## TaNbSe3 (space group P21/m), (10-1) surface
r2SCAN results
WF: 4.61 eV